When an In atom (bonded to 4 O; to 5 O without the defect; 2.55 Å from the defect) at an O vacancy (charge +2; the missing O was bonded to 4 In; nearest metals In at 2.1 Å, In at 2.2 Å, In at 2.5 Å, In at 2.6 Å and Zn at 3.4 Å) in amorphous indium gallium zinc oxide with an atomic ratio of In:Ga:Zn = 10:1:1 is calculated with LAK on r2SCAN geometries (remark: such values missed their lab check, which had only other elements; a learned potential made the glass), the ¹¹⁵In nuclear quadrupole coupling constant (C_Q) is 135 MHz.
When an In atom (bonded to 5 O; 2.91 Å from the defect) at interstitial H (charge -1; as H on metal; nearest metals Ga at 1.7 Å, In at 1.9 Å, In at 2.9 Å, In at 3.2 Å and Ga at 3.6 Å) in amorphous In-Ga oxide (In:Ga = 2:1) is calculated with r2SCAN meta-GGA (remark: such values missed their lab check, which had only other elements; a learned potential made the glass; usually not the lowest form at this charge), the ¹¹⁵In nuclear quadrupole coupling constant (C_Q) is 155 MHz and the EFG asymmetry parameter η is 0.70.
We ran LAK on r2SCAN geometries on an In atom (bonded to 5 O; to 6 O without the defect; 2.60 Å from the defect) at an O vacancy with one H 3.4 Å away (charge -1; as H on metal; the missing O was bonded to 3 In and 1 Zn; the metals nearest to the vacant site are Ga at 1.6 Å, In at 1.7 Å, In at 2.4 Å, Zn at 3.0 Å and In at 3.6 Å) in amorphous indium gallium zinc oxide with an atomic ratio of In:Ga:Zn = 2:1:1 (remark: such values missed their lab check, which had only other elements; a learned potential made the glass; metals trap two of the electrons, and in HSE06 such forms are almost never as stable as charge +1; the sign means little, as η is near 1) and found that its ¹¹⁵In nuclear quadrupole coupling constant (C_Q) is -188 MHz.
We ran HSE06 on r2SCAN geometries on an In atom (bonded to 6 O at 2.04 to 2.35 Å) in amorphous In-Zn oxide (In:Zn = 2:1) (defect-free, quenched sample 6) (remark: such values missed their lab check, which had only other elements; a learned potential made the glass) and found that its ¹¹⁵In nuclear quadrupole coupling constant (C_Q) is -347 MHz.
We ran HSE06 on r2SCAN geometries on an In atom (bonded to 5 O and 1 H; to 6 O without the defect; 2.04 Å from the defect) at an O vacancy holding two H (charge 0; as two H on metals; the missing O was bonded to 4 In; nearest metals In at 2.1 Å, In at 2.2 Å, In at 2.4 Å, In at 2.9 Å and In at 3.9 Å) in In2O3 with an amorphous structure (remark: such values missed their lab check, which had only other elements; a learned potential made the glass) and found that its ¹¹⁵In nuclear quadrupole coupling constant (C_Q) is -229 MHz.
When an In atom (bonded to 5 O at 2.04 to 2.18 Å) in amorphous In-Ga-Zn oxide (In:Ga:Zn = 1:4:1) (defect-free, quenched sample 7) is calculated with r2SCAN meta-GGA (remark: such values missed their lab check, which had only other elements; a learned potential made the glass), the ¹¹⁵In nuclear quadrupole coupling constant (C_Q) is 83 MHz and the EFG asymmetry parameter η is 0.49.
When an In atom (bonded to 5 O; to 6 O without the defect; 3.63 Å from the defect) at interstitial H (charge -1; as H on metal; nearest metals In at 1.8 Å, In at 2.1 Å, Ga at 2.7 Å, Ga at 2.8 Å and In at 3.2 Å) in amorphous In-Ga-Zn oxide (In:Ga:Zn = 2:3:1) is calculated with HSE06 on r2SCAN geometries (remark: such values missed their lab check, which had only other elements; a learned potential made the glass; the structure isn't a minimum in HSE06; usually not the lowest form at this charge; includes a lasting rearrangement of the glass), the ¹¹⁵In nuclear quadrupole coupling constant (C_Q) is 211 MHz.
When an In atom (bonded to 6 O; to 5 O without the defect; 2.75 Å from the defect) at interstitial H (charge +1; as a hydroxyl; nearest metals Zn at 2.4 Å, In at 2.6 Å, Zn at 2.7 Å, In at 2.7 Å and In at 2.8 Å) in amorphous indium zinc oxide with an atomic In:Zn ratio of 5:1 is calculated with r2SCAN meta-GGA (remark: such values missed their lab check, which had only other elements; a learned potential made the glass), the ¹¹⁵In nuclear quadrupole coupling constant (C_Q) is -238 MHz and the EFG asymmetry parameter η is 0.63.
When an In atom (bonded to 6 O; 3.26 Å from the defect) at an O vacancy with two H 2.1 and 4.1 Å away (charge +2; as one H on metal and a hydroxyl; the missing O was bonded to 1 In and 2 Ga; the metals nearest to the vacant site are Ga at 2.4 Å, In at 2.5 Å, Ga at 2.6 Å, In at 3.2 Å and In at 3.3 Å) in amorphous In-Ga-Zn oxide (In:Ga:Zn = 3:2:1) is calculated with r2SCAN meta-GGA (remark: such values missed their lab check, which had only other elements; a learned potential made the glass), the ¹¹⁵In nuclear quadrupole coupling constant (C_Q) is 152 MHz and the EFG asymmetry parameter η is 0.88.
When an In atom (bonded to 6 O; to 5 O without the defect; 2.67 Å from the defect) at interstitial H (charge +1; as a hydroxyl; nearest metals Ga at 2.7 Å, In at 2.7 Å, In at 2.8 Å, In at 2.9 Å and In at 3.0 Å) in amorphous indium gallium zinc oxide with an atomic ratio of In:Ga:Zn = 4:1:1 is calculated with LAK on r2SCAN geometries (remark: such values missed their lab check, which had only other elements; a learned potential made the glass; includes a lasting rearrangement of the glass), the ¹¹⁵In nuclear quadrupole coupling constant (C_Q) is 235 MHz.
We ran HSE06 on r2SCAN geometries on an In atom (bonded to 5 O; 3.56 Å from the defect) at an O vacancy holding two H (charge 0; as two H on metals; the missing O was bonded to 2 In and 2 Zn; nearest metals In at 2.1 Å, Zn at 2.2 Å, Zn at 2.4 Å, In at 2.8 Å and Zn at 3.0 Å) in amorphous indium zinc oxide with an atomic In:Zn ratio of 1:2 (remark: such values missed their lab check, which had only other elements; a learned potential made the glass; includes a lasting rearrangement of the glass; the sign means little, as η is near 1) and found that its ¹¹⁵In nuclear quadrupole coupling constant (C_Q) is -243 MHz.
We ran LAK on r2SCAN geometries on an In atom (bonded to 5 O; 3.85 Å from the defect) at interstitial H (charge -1; as a hydroxyl; nearest metals In at 2.4 Å, Ga at 2.6 Å, In at 2.8 Å, Ga at 3.1 Å and Ga at 3.3 Å) in amorphous In-Ga oxide (In:Ga = 1:1) (remark: such values missed their lab check, which had only other elements; a learned potential made the glass; metals trap two of the electrons, and in HSE06 such forms are almost never as stable as charge +1) and found that its ¹¹⁵In nuclear quadrupole coupling constant (C_Q) is 191 MHz.
We ran LAK on r2SCAN geometries on an In atom (bonded to 5 O; 3.61 Å from the defect) at an O vacancy with one H 2.9 Å away (charge -1; as H on metal; the missing O was bonded to 2 In, 1 Ga and 1 Zn; the metals nearest to the vacant site are In at 1.4 Å, Ga at 1.7 Å, In at 2.5 Å, Zn at 2.5 Å and In at 3.6 Å) in amorphous indium gallium zinc oxide with an atomic ratio of In:Ga:Zn = 3:1:1 (remark: such values missed their lab check, which had only other elements; a learned potential made the glass; metals trap two of the electrons, and in HSE06 such forms are almost never as stable as charge +1) and found that its ¹¹⁵In nuclear quadrupole coupling constant (C_Q) is -251 MHz.
When an In atom (bonded to 6 O; 2.84 Å from the defect) at interstitial H (charge +1; as a hydroxyl; nearest metals Ga at 2.3 Å, Ga at 2.5 Å, In at 2.8 Å, Ga at 2.8 Å and In at 3.3 Å) in amorphous In-Ga oxide (In:Ga = 1:5) is calculated with LAK on r2SCAN geometries (remark: such values missed their lab check, which had only other elements; a learned potential made the glass; includes a lasting rearrangement of the glass), the ¹¹⁵In nuclear quadrupole coupling constant (C_Q) is 226 MHz.
When an In atom (with a share of the trapped electrons; neighbours O at 2.11, 2.12 and 2.20 Å; nearest metal Zn at 3.06 Å; 1.71 Å from the defect) at an O vacancy with one H 2.7 Å away (charge -1; as H on metal; the missing O was bonded to 2 In and 2 Zn; the metals nearest to the vacant site are In at 1.7 Å, Zn at 1.9 Å, In at 2.0 Å, Zn at 2.7 Å and Ga at 3.6 Å) in amorphous indium gallium zinc oxide with an atomic ratio of In:Ga:Zn = 5:1:6 is calculated with LAK on r2SCAN geometries (remark: such values missed their lab check, which had only other elements; a learned potential made the glass; it may ionize in a larger cell; metals trap two of the electrons, and in HSE06 such forms are almost never as stable as charge +1), the ¹¹⁵In nuclear quadrupole coupling constant (C_Q) is -349 MHz and the EFG asymmetry parameter η is 0.35.
When an In atom (bonded to 4 O and 1 H; to 5 O without the defect; 2.12 Å from the defect) at an O vacancy with two H 3.5 and 4.1 Å away (charge 0; as two H on metals; the missing O was bonded to 1 In and 2 Ga; the metals nearest to the vacant site are Ga at 2.0 Å, In at 2.0 Å, Ga at 2.3 Å, In at 3.0 Å and In at 3.5 Å) in amorphous indium gallium oxide with an atomic In:Ga ratio of 1:2 is calculated with r2SCAN meta-GGA (remark: such values missed their lab check, which had only other elements; a learned potential made the glass; the sign means little, as η is near 1), the ¹¹⁵In nuclear quadrupole coupling constant (C_Q) is -231 MHz and the EFG asymmetry parameter η is 1.